Calculated properties

Calculations on triclinic AgPbAsO4 in P-1, triclinic with DFT (r2SCAN) yield a calculated minimum direct band gap with spin-orbit coupling of 2.67 eV.